First-principles data

rock-salt niobium carbide was studied in PBE, where its bulk modulus equals 302 GPa. In the lab, it shows a bulk modulus of 320 GPa (298 K, isothermal).

Within PBEsol, L12 MnNi₃ is found to have a bulk modulus of 207 GPa.